formula & symmetry & system & functional & density of states within about 0.2 eV of the Fermi energy [states/eV per atom] \\
\hline
trigonal AuCuSn$_2$(11$\bar{2}$0) surface & P312 & 7.3 Å film & PBEsol & 0.502 \\